First-principles data

AlBN2 (space group P-4m2); PET-MAD-S 1.6 (machine-learned potential); formation energy per atom -1.15 eV per atom